Calculated properties

In substituting for Mg in Mg2Ni3As [P63/mmc] (1 in 12) was studied in r2SCAN+SOC, where its near-Fermi-level density of states (DOS, window half-width ≈ 0.4 eV) equals 0.490 states/eV per atom.
Within r2SCAN+D3(BJ), a neutral Te-on-Ti antisite (next to 6 Se) in Hf3Ti2Se9Te [P3m1] (45-atom cell) is found to have a near-Fermi-level density of states (DOS, window half-width ≈ 0.4 eV) of 0.211 states/eV per atom.
Within SCAN+rVV10, a molybdenum substitutional on niobium (site 3 of 5) in tetragonal Nb$_{14}$VSn [P4/mmm] (1 of 28 replaced) is found to have a near-Fermi-level density of states (DOS, window half-width ≈ 0.4 eV) of 1.072 states/eV per atom.
tetragonal Cr$_{31}$Sb [I$\bar{4}$m2] was studied in HISS, where its near-Fermi-level density of states (DOS, window half-width ≈ 0.4 eV) equals 0.428 states/eV per atom.